Simulation summary

At the r²SCAN level, Ca2NiRhGa [Imm2] shows a size of the Ni NMR quadrupolar coupling C$_Q$ of 23.1 MHz, a highest NQR transition frequency for Ni of 11.7 MHz, an electric field gradient V$_{zz}$ at Rh of -11.1 ×10²¹ V/m², an asymmetry parameter of the electric field gradient at Rh of 0.56, an electric field gradient V$_{zz}$ at Ga of 11.6 ×10²¹ V/m² and an asymmetry parameter of the electric field gradient at Ga of 0.33.
According to r²SCAN, PrNiGe [Pnma] has a size of the Ge NMR quadrupolar coupling C$_Q$ of 21.2 MHz and a highest NQR transition frequency for Ge of 3.49 MHz.
According to r2SCAN+rVV10, SrCa2YbSb2O [I4mm] has a size of the Ca NMR quadrupolar coupling C$_Q$ of 4.10 MHz, a highest NQR transition frequency for Ca of 0.876 MHz, an electric field gradient V$_{zz}$ at O of 1.95 ×10²¹ V/m², an asymmetry parameter of the electric field gradient at O of 0.00, a size of the O NMR quadrupolar coupling C$_Q$ of 1.21 MHz and a highest NQR transition frequency for O of 0.362 MHz.
At the r2SCAN+rVV10 level, KBeCrTe3 [Cmcm] shows a size of the Be NMR quadrupolar coupling C$_Q$ of 0.204 MHz, a highest NQR transition frequency for Be of 0.110 MHz, an electric field gradient V$_{zz}$ at Cr of 2.22 ×10²¹ V/m², an asymmetry parameter of the electric field gradient at Cr of 0.57, a size of the Cr NMR quadrupolar coupling C$_Q$ of 8.04 MHz and a highest NQR transition frequency for Cr of 4.23 MHz.
According to r²SCAN, orthorhombic SrCa$_6$Sn$_3$N$_2$ [Cmmm] has a size of the N NMR quadrupolar coupling C$_Q$ of 0.670 MHz and a highest NQR transition frequency for N of 0.654 MHz.
According to r²SCAN, tetragonal Ca$_2$Pt$_7$ZnP$_3$ [I-4m2] has a size of the Zn NMR quadrupolar coupling C$_Q$ of 0.471 MHz and a highest NQR transition frequency for Zn of 0.141 MHz.
At the r²SCAN level, hexagonal SrLaSn [P6$_3$/mmc] shows a size of the La NMR quadrupolar coupling C$_Q$ of 18.8 MHz, a highest NQR transition frequency for La of 4.04 MHz, an electric field gradient V$_{zz}$ at Sn of 4.50 ×10²¹ V/m² and an asymmetry parameter of the electric field gradient at Sn of 0.00.
According to r2SCAN+rVV10, rhombohedral ZrTi$_3$Se$_8$ [R-3m] has a size of the Ti NMR quadrupolar coupling C$_Q$ of 11.7 MHz and a highest NQR transition frequency for Ti of 2.50 MHz.